Task: estimate the r²SCAN result for monoclinic F6MoSr in C2.
Answer: strong-absorption edge at α = 10 × 10⁴ cm⁻¹ 5.257 eV, spectral reflectance at 589 nm 4.523 %, n(589 nm) 1.540, k at 589 nm 0.000, n(193 nm) 1.723 and k at 193 nm 0.422

Task: estimate the LDA result for a (110) slab of tetragonal AlAu2Pd2 in I4/mmm (8.2 Å slab).
Answer: density of states N(E) averaged over approximately E_F ± 0.2 eV 0.258 states/eV per atom

Q: What does GGA-PBEsol give for the (001) surface of B19 WIr in Pmma (14.4 Å film)?
A: The calculated bandgap is 0.00 eV.

Q: What does rVV10 give for N substituting for S (site 6 of 8) in Mo2VReS8 in Cm (1 in 16)?
A: The density of states N(E) averaged over approximately E_F ± 0.4 eV is 0.330 states/eV per atom.

Task: estimate the HISS result for Zn substituting for Ag (site 3 of 4) in Pd3Ag7 in P-1 (1 in 21).
Answer: density of states N(E) averaged over approximately E_F ± 0.4 eV 0.210 states/eV per atom

Q: What does r2SCAN+rVV10 give for orthorhombic Fe3Mn5 in Cmmm (remark: doubtful: the result may owe much to the strain of another method's geometry)?
A: The density of states N(E) averaged over approximately E_F ± 0.4 eV is 0.987 states/eV per atom, the spin polarisation near the Fermi level is -12.12 % and the maximum local spin moment is 3.392 μ_B.

Task: estimate the GGA-PBEsol result for Se_Cl in tetragonal ClPrTe in P4/nmm (with 25% selenium).
Answer: a-axis length 4.416 Å, length of lattice vector c 8.074 Å, ⟨d_NN⟩ (dopant site, 8-fold coordination) 3.006 Å and relative change in volume per atom 0.201 %

Task: estimate the HSE result for Pb_Sb in cubic IrSbTe in P2_13 (1/8 substitution).
Answer: calculated largest E_g near the Fermi energy 1.070 eV and calculated highest occupied to lowest unoccupied eigenvalue gap 0.000 eV

Task: estimate the WC result for neutral Si_Ge (4-fold site) in orthorhombic ordered SnGe1.5Si0.5N4 in Imm2 (relative to the pure elements, supercell of 28 atoms) (remark: doubtful: it includes the strain energy of another functional's geometry).
Answer: formation energy E_f -2.03 eV

Q: What does GGA-PBEsol give for a (001) slab of monoclinic Al2PdPt8 in C2/m (17.8 Å slab)?
A: The density of states N(E) averaged over approximately E_F ± 0.2 eV is 0.828 states/eV per atom.

Task: estimate the r²SCAN result for monoclinic ordered LaZnSi0.75Ge0.25 in C2.
Answer: volume 22.5 Å³/atom

Task: estimate the MS-B86bl result for rhombohedral BiCa2Pd3 in R-3m.
Answer: density of states N(E) averaged over approximately E_F ± 0.4 eV 0.439 states/eV per atom

Q: What does r2SCAN+D3(BJ) give for a neutral S-on-Sn antisite in VSnS4 in P2/c (24-atom cell)?
A: The density of states N(E) averaged over approximately E_F ± 0.4 eV is 0.273 states/eV per atom, the spin polarisation near the Fermi level is 70.67 %, the total spin magnetic moment of the cell is 3.983 μ_B and the maximum local spin moment is 1.390 μ_B.

Q: What does vdW-DF2 give for CoAuAgSn2 in P3m1 (remark: doubtful: it includes the strain energy of another functional's geometry)?
A: The heat of formation is 0.28 eV/atom.

Q: What does HISS give for tetragonal CoO4Pt in I4_1md?
A: The density of states N(E) averaged over approximately E_F ± 0.4 eV is 0.069 states/eV per atom, the spin polarisation near the Fermi level is -97.31 % and the maximum local spin moment is 0.377 μ_B.

Q: What does r²SCAN give for neutral As_i in rhombohedral ordered In0.5Ga0.5As in R3 (32-atom supercell)?
A: The maximum atomic displacement in the host lattice is 0.829 Å.